First-principles data

alpha-alumina (R-3c, no. 167), substitutional lead on the aluminum site, charge -1, atom: O with 3 Al at 1.78 to 1.89 Å, 1 Pb at 2.19 Å and 1 O at 2.28 Å, 2.2 Å from the defect; PBEsol ΔSCF on r2SCAN geometries (remark: such values missed their lab check); O 1s binding energy shift with respect to the pristine bulk: -1.32 eV
amorphous In-Zn oxide (In:Zn = 5:1), O atom (bonded to 3 In and 1 Zn; 3.53 Å from the defect) at an O vacancy holding two H (charge 0; as two H on metals; the missing O was bonded to 4 In and 1 Zn; nearest metals Zn at 1.7 Å, In at 2.4 Å, In at 2.6 Å, In at 2.7 Å and In at 2.7 Å); HSE06 on r2SCAN geometries (remark: such values missed their lab check; a learned potential made the glass); ¹⁷O QCC (C_Q): -1.57 MHz
tungsten carbide (P-6m2, no. 187), nickel interstitial; PBEsol on r2SCAN geometries (remark: not checked against measurements); impurity formation energy of Ni with μ_Ni = E_bulk(Ni): 5.39 eV
dysprosium-doped wurtzite GaN (25% of cation sites), zero stress, single Ga36Dy12N48 SQS, lowest-energy unconstrained switching path found, 48 f.u. reversed; LDA (remark: not checked against measurements); polarisation switching barrier: 92.9 meV per formula unit